crystal; symmetry; functional; result
YFeCrO₅; No. 14; r2SCAN+U; "avg. Bader charge (Y) 2.28 e; avg. Bader charge (Fe) 1.89 e; avg. Bader charge (Cr) 2.08 e; avg. Bader charge (O) -1.25 e"
Ca₂AgIn; No. 225; r2SCAN meta-GGA; "avg. Bader charge (Ca) 1.33 e; avg. Bader charge (Ag) -1.20 e; avg. Bader charge (In) -1.46 e"
CaCo₃Rh₃As₄; No. 187; r2SCAN meta-GGA; "avg. Bader charge (Ca) 1.38 e; avg. Bader charge (Co) 0.35 e; avg. Bader charge (Rh) -0.39 e; avg. Bader charge (As) -0.31 e"
MnP-type ruthenium monophosphide; -; r2SCAN meta-GGA; "avg. Bader charge (Ru) 0.15 e; avg. Bader charge (P) -0.15 e"
Na₅LiBr₆; No. 12; r2SCAN+rVV10; "avg. Bader charge (Na) 0.87 e; avg. Bader charge (Li) 0.92 e; avg. Bader charge (Br) -0.88 e"
NaCeO₂; No. 141; r2SCAN+U; "avg. Bader charge (Na) 0.86 e; avg. Bader charge (Ce) 2.03 e; avg. Bader charge (O) -1.45 e"
ZrPd₄Zn₅; No. 123; r2SCAN meta-GGA; "avg. Bader charge (Zr) 1.05 e; avg. Bader charge (Pd) -0.51 e; avg. Bader charge (Zn) 0.20 e"
strontium hydroxychloride; No. 186; r2SCAN meta-GGA; "avg. Bader charge (Sr) 1.64 e; avg. Bader charge (O) -1.37 e; avg. Bader charge (H) 0.56 e; avg. Bader charge (Cl) -0.83 e"
sarcopside-type trimagnesium phosphate; -; r2SCAN meta-GGA; "avg. Bader charge (Mg) 1.78 e; avg. Bader charge (P) 3.86 e; avg. Bader charge (O) -1.63 e"
C₁₃H₉CdNO₄; No. 15; r2SCAN+rVV10; "avg. Bader charge (N) -1.34 e; avg. Bader charge (H) 0.09 e; avg. Bader charge (Cd) 1.37 e; avg. Bader charge (C) 0.32 e; avg. Bader charge (O) -1.25 e"
ZrPd₇Ga₂; No. 139; r2SCAN meta-GGA; "avg. Bader charge (Zr) 1.82 e; avg. Bader charge (Pd) -0.44 e; avg. Bader charge (Ga) 0.62 e"
Sr2CuReN4; P21/m; r2SCAN meta-GGA; "avg. Bader charge (Sr) 1.53 e; avg. Bader charge (Cu) 0.58 e; avg. Bader charge (Re) 2.15 e; avg. Bader charge (N) -1.45 e"
PuGa₂; No. 191; r2SCAN meta-GGA; "avg. Bader charge (Pu) 1.05 e; avg. Bader charge (Ga) -0.52 e"
AgInGaSn; No. 25; r2SCAN meta-GGA; "avg. Bader charge (Ag) -0.28 e; avg. Bader charge (In) 0.17 e; avg. Bader charge (Ga) 0.11 e; avg. Bader charge (Sn) -0.01 e"
SrIrIn₃Ga; No. 51; r2SCAN meta-GGA; "avg. Bader charge (Sr) 1.34 e; avg. Bader charge (Ir) -1.43 e; avg. Bader charge (In) 0.08 e; avg. Bader charge (Ga) -0.15 e"
ZnGa₂Sn; No. 63; r2SCAN meta-GGA; "avg. Bader charge (Zn) 0.01 e; avg. Bader charge (Ga) -0.09 e; avg. Bader charge (Sn) 0.18 e"
ScZr₂Au₆; No. 12; r2SCAN meta-GGA; "avg. Bader charge (Sc) 1.71 e; avg. Bader charge (Zr) 1.81 e; avg. Bader charge (Au) -0.89 e"
HfTi₅Pd₆; No. 65; r2SCAN meta-GGA; "avg. Bader charge (Hf) 1.49 e; avg. Bader charge (Ti) 1.23 e; avg. Bader charge (Pd) -1.28 e"
Tl₃La₂AcSe₆; No. 12; r2SCAN+rVV10; "avg. Bader charge (Tl) 0.55 e; avg. Bader charge (La) 1.84 e; avg. Bader charge (Ac) 1.98 e; avg. Bader charge (Se) -1.22 e"
RbNaFe₂I₈; No. 147; r2SCAN+U+rVV10; "avg. Bader charge (Rb) 0.88 e; avg. Bader charge (Na) 0.86 e; avg. Bader charge (Fe) 1.14 e; avg. Bader charge (I) -0.50 e"
U₂Co₃Al; No. 194; r2SCAN meta-GGA; "avg. Bader charge (U) 0.81 e; avg. Bader charge (Co) -1.07 e; avg. Bader charge (Al) 1.61 e"
Y₂RhAgC; No. 123; r2SCAN meta-GGA; "avg. Bader charge (Y) 1.74 e; avg. Bader charge (Rh) -0.69 e; avg. Bader charge (Ag) -1.29 e; avg. Bader charge (C) -1.49 e"
Ti₄Cr₂C₃P₃; No. 15; r2SCAN meta-GGA; "avg. Bader charge (Ti) 1.64 e; avg. Bader charge (Cr) 1.18 e; avg. Bader charge (C) -1.80 e; avg. Bader charge (P) -1.17 e"
Sr₂PbTiO₆; No. 14; r2SCAN meta-GGA; "avg. Bader charge (Sr) 1.63 e; avg. Bader charge (Pb) 2.14 e; avg. Bader charge (Ti) 2.34 e; avg. Bader charge (O) -1.29 e"